DFT results

a (010)-oriented Ba2Cu2HfS5 surface (No. 12) (7.8 Å slab) was studied in HSE06, where its electron affinity (EA) equals 2.47 eV.